Calculated properties

1. surface reaction CCCCC_ads → CCC_ads + C2_ads at the Ni/Si-terminated (111) surface of NiSi: harmonic transition-state theory on optB88-vdW//rev-vdW-DF2 (remark: the same calculation in rev-vdW-DF2 missed its lab check on barriers) log10 of the reverse rate constant in s⁻¹ at 300 °C, per site at unit coverages -1.9
2. RuO₃(OH)* + H* → RuO₃* + H₂O* step on the (10-11) surface of Ru: harmonic transition-state theory on RPBE//rev-vdW-DF2 (remark: the saddle is only one stage's, and another may be higher; the barrier may be far too high, as the path may not begin at the reactant's lowest pose; the path may not begin at the reactant's pose; DFT didn't follow the whole path) log10 of the reverse rate constant in s⁻¹ at 300 °C, per site at unit coverages 7.7
3. surface reaction SiCl₂_ads → SiCl_ads + Cl_ads on single-crystal Mo(321): harmonic transition-state theory on RPBE//rev-vdW-DF2 (remark: no saddle, as the path falls straight to the products; a reactant or product has no intact minimum; further bonds break past the saddle) log10 of the reverse rate constant in s⁻¹ at 300 °C, per site at unit coverages 0.8
4. reaction Al(CH3CH(CH2)CH3)2(hfac)* → Al(CH3CH(CH2)CH3)2* + hfac* on Al-terminated θ-CuAl2(001), hfac: hexafluoroacetylacetonate: harmonic transition-state theory on rev-vdW-DF2 (remark: this method missed its lab check on barriers; the surface itself rearranges; DFT didn't follow the whole path) log10 of the reverse rate constant in s⁻¹ at 300 °C, per site at unit coverages 6.5
5. *SiI₂OH → *SiI₂ + *OH on the Si-terminated (112) facet of tetragonal-phase MoSi₂: harmonic transition-state theory on r2SCAN+rVV10//rev-vdW-DF2 (remark: the same calculation in rev-vdW-DF2 missed its lab check on barriers; a pose with a barely broken bond is lower; the saddle is mainly another motion than the bond's breaking) log10 of the reverse rate constant in s⁻¹ at 300 °C, per site at unit coverages 8.9
6. SiN(a) → N(a) + Si(a) dissociation step on the Si-terminated (112) facet of tetragonal WSi₂: harmonic transition-state theory on optB88-vdW//rev-vdW-DF2 (remark: the same calculation in rev-vdW-DF2 missed its lab check on barriers; the saddle has no imaginary mode on a rigid slab) log10 of the reverse rate constant in s⁻¹ at 300 °C, per site at unit coverages 8.5
7. the reaction Ta(C2H5)I4* → Ta(C2H4)I4* + H* on Al-terminated Al3Ta(110): harmonic transition-state theory on rev-vdW-DF2 (remark: this method missed its lab check on barriers; a lower minimum than the products' lies just after the saddle) log10 of the reverse rate constant in s⁻¹ at 300 °C, per site at unit coverages 5.2
8. cyclo[CH(SiH₃)CHCHCHCH]* -> (Cp)* + SiH₃* on Si-terminated TaSi₂(10-12): harmonic transition-state theory on optB88-vdW//rev-vdW-DF2 (remark: the same calculation in rev-vdW-DF2 missed its lab check on barriers) log10 of the reverse rate constant in s⁻¹ at 300 °C, per site at unit coverages 4.8, log₁₀ of the surface reaction probability per collision from the gas phase at 300 °C -0.1
9. splitting of adsorbed SiBr₂Cl₂ into adsorbed SiBr₂Cl and one chlorine adatom on the silicon-terminated (210) face of TiSi (axis lengths b < c < a): harmonic transition-state theory on RPBE//rev-vdW-DF2 (remark: only an estimate, as no saddle converged) log10 of the reverse rate constant in s⁻¹ at 300 °C, per site at unit coverages -4.9, log₁₀ of the surface reaction probability per collision from the gas phase at 300 °C -11.0
10. the reaction Co(Me-amd)2* → Co(CH3NC(CH3)NCH2)(Me-amd)* + H* on Co(0001), Me-amd: N,N'-dimethylacetamidinate: harmonic transition-state theory on RPBE//rev-vdW-DF2 log10 of the reverse rate constant in s⁻¹ at 300 °C, per site at unit coverages 7.4, log₁₀ of the surface reaction probability per collision from the gas phase at 300 °C -21.0
11. the reaction Mo((CH3)3CN)2(HN(CH3)2)(N(CH3)2)N* → Mo((CH3)3CN)2(N(CH3)2)N* + HN(CH3)2* on Mo/N-terminated β-Mo2N(001): harmonic transition-state theory on RPBE//rev-vdW-DF2 (remark: the program warned about an electronic state; only an estimate, as no saddle converged) log10 of the reverse rate constant in s⁻¹ at 300 °C, per site at unit coverages -2.9
12. the reaction SiH4* + Cl* → SiH3* + HCl* on Rh(111) precovered with 4.0 Cl per nm², 1.01 nm² cell: harmonic transition-state theory on r2SCAN+rVV10//rev-vdW-DF2 (remark: the same calculation in rev-vdW-DF2 missed its lab check on clean surfaces' barriers; an adsorbed state may be short-lived; the saddle has no imaginary mode on a rigid slab; a lower path, on which other bonds change too, may exist; DFT didn't follow the whole path; the slab's lower magnetic state isn't used) log10 of the reverse rate constant in s⁻¹ at 300 °C, per site at unit coverages 1.5
13. AlH(CH₃)₂Br* ⟶ AlH(CH₃)₂* + Br* at the Al-terminated (110) facet of γ-phase TiAl: harmonic transition-state theory on rev-vdW-DF2 (remark: this method missed its lab check on barriers; the barrier may be far too high, as the path may not begin at the reactant's lowest pose; an earlier saddle may be higher) log10 of the reverse rate constant in s⁻¹ at 300 °C, per site at unit coverages 8.2
14. surface reaction SiCl₃N(CH₃)₂_ads → SiCl₂N(CH₃)₂_ads + Cl_ads on CoSi(100), Co/Si termination: harmonic transition-state theory on r2SCAN+rVV10//rev-vdW-DF2 (remark: the same calculation in rev-vdW-DF2 missed its lab check on barriers; DFT didn't follow the whole path; the slab's lower magnetic state isn't used) log10 of the reverse rate constant in s⁻¹ at 300 °C, per site at unit coverages -2.6, log₁₀ of the surface reaction probability per collision from the gas phase at 300 °C -0.1
15. step in which adsorbed AlH(CH₃)₂Cl and adsorbed Rh(PF₃)₂ react to give adsorbed Al(CH₃)₂Cl and adsorbed RhH(PF₃)₂ on Al/Rh-terminated RhAl(110): harmonic transition-state theory on r2SCAN+rVV10//rev-vdW-DF2 (remark: the same calculation in rev-vdW-DF2 missed its lab check on barriers; the barrier may be far too high, as the path may not begin at the reactant's lowest pose; only an estimate, as no saddle converged) log10 of the reverse rate constant in s⁻¹ at 300 °C, per site at unit coverages 2.1
16. reaction chain-C6* → CCCCC* + C* on Al/Sc-terminated Al3Sc(111), chain-C6: a chain of bare carbon atoms: harmonic transition-state theory on rev-vdW-DF2 (remark: this method missed its lab check on barriers; an adsorbed atom has sunk below the surface; the surface itself rearranges) log10 of the reverse rate constant in s⁻¹ at 300 °C, per site at unit coverages -3.3
17. surface decomposition of SiCl₂I₂* to SiClI₂* + Cl* on the Si termination of NbSi₂(10-12): harmonic transition-state theory on RPBE//rev-vdW-DF2 (remark: only an estimate, as no saddle converged) log10 of the reverse rate constant in s⁻¹ at 300 °C, per site at unit coverages 0.6, log₁₀ of the surface reaction probability per collision from the gas phase at 300 °C -10.6
18. the reaction COH* → OH* + C* on Cu(111): harmonic transition-state theory on RPBE//rev-vdW-DF2 (remark: a lower minimum than the products' lies just after the saddle) log10 of the reverse rate constant in s⁻¹ at 300 °C, per site at unit coverages 5.0
19. step in which adsorbed Al(CH₃)₂Cl and adsorbed IrF₆ react to give adsorbed Al(CH₃)₂ClF and adsorbed IrF₅ on Al/Ir-terminated IrAl(110): harmonic transition-state theory on r2SCAN+rVV10//rev-vdW-DF2 (remark: the same calculation in rev-vdW-DF2 missed its lab check on barriers; further bonds break past the saddle) log10 of the reverse rate constant in s⁻¹ at 300 °C, per site at unit coverages -10.4
20. CH₂C* → CH₂* + C* on Si-terminated TiSi₂(111) in the C54 structure: harmonic transition-state theory on rev-vdW-DF2 (remark: this method missed its lab check on barriers; the surface itself rearranges) log10 of the reverse rate constant in s⁻¹ at 300 °C, per site at unit coverages 2.4
21. the reaction H2O* + Cl* → HCl* + OH* on Si-terminated NiSi2(111): harmonic transition-state theory on RPBE//rev-vdW-DF2 log10 of the reverse rate constant in s⁻¹ at 300 °C, per site at unit coverages 9.9
22. scission of chemisorbed SiHI₃ into adsorbed SiI₃ and adsorbed H on CsCl-type RuSi(110) with Ru/Si termination: harmonic transition-state theory on RPBE//rev-vdW-DF2 (remark: the path may rise further; it probably has a faster way to split; only an estimate, as no saddle converged) log10 of the reverse rate constant in s⁻¹ at 300 °C, per site at unit coverages -1.2, log₁₀ of the surface reaction probability per collision from the gas phase at 300 °C -8.5
23. SiClN(C(CH₃)(NCH₃))(CH₃)* → Me-amd* + SiCl* on Si-terminated RhSi(011) (MnP-type, b < a < c), Me-amd: N,N'-dimethylacetamidinate: harmonic transition-state theory on rev-vdW-DF2 (remark: this method missed its lab check on barriers; a lower minimum than the products' lies just after the saddle) log10 of the reverse rate constant in s⁻¹ at 300 °C, per site at unit coverages 10.6
24. reaction Ru(tmm)(CO)2* → Ru(tmm)(CO)* + CO* on Al-terminated RuAl(100), tmm: trimethylenemethane: harmonic transition-state theory on optB88-vdW//rev-vdW-DF2 (remark: the same calculation in rev-vdW-DF2 missed its lab check on barriers; the barrier may be far too high, as the path may not begin at the reactant's lowest pose) log10 of the reverse rate constant in s⁻¹ at 300 °C, per site at unit coverages 9.9
25. surface decomposition of Si₃H₈* to SiH₃SiH₂SiH₂* + H* on the Si termination of Mo₃Si(110): harmonic transition-state theory on rev-vdW-DF2 (remark: this method missed its lab check on barriers; an adsorbate has partly split; it probably has a faster way to split) log10 of the reverse rate constant in s⁻¹ at 300 °C, per site at unit coverages 11.5
26. surface reaction Al(CH₃)₂Cl_ads → Al(CH₃)Cl_ads + CH₃_ads over Ni(111): harmonic transition-state theory on optB88-vdW//rev-vdW-DF2 (remark: the same calculation in rev-vdW-DF2 missed its lab check on barriers; it probably has a faster way to split) log10 of the reverse rate constant in s⁻¹ at 300 °C, per site at unit coverages 8.5, log₁₀ of the surface reaction probability per collision from the gas phase at 300 °C 0.0
27. surface decomposition of Si₃H₈* to SiH₃SiH₂SiH₂* + H* on the Si termination of CoSi₂(111): harmonic transition-state theory on rev-vdW-DF2 (remark: this method missed its lab check on barriers; a pose with a barely broken bond is lower; the saddle is mainly another motion than the bond's breaking) log10 of the reverse rate constant in s⁻¹ at 300 °C, per site at unit coverages 1.7
28. the reaction Al(acac)Cl2* → AlCl2* + acac* on Al/Co-terminated CoAl(110), acac: acetylacetonate: harmonic transition-state theory on RPBE//rev-vdW-DF2 log10 of the reverse rate constant in s⁻¹ at 300 °C, per site at unit coverages 10.2, log₁₀ of the surface reaction probability per collision from the gas phase at 300 °C -15.2
29. the reaction Ir(MeCp)(chd)* + O* → Ir(cyclo[CH2CHCHCHCHCH])(MeCp)* + OH* on Ir(211), chd: 1,3-cyclohexadiene: harmonic transition-state theory on r2SCAN+rVV10//rev-vdW-DF2 (remark: the same calculation in rev-vdW-DF2 missed its lab check on barriers; a pose with a barely broken bond is lower; a much lower path may exist) log10 of the reverse rate constant in s⁻¹ at 300 °C, per site at unit coverages -12.4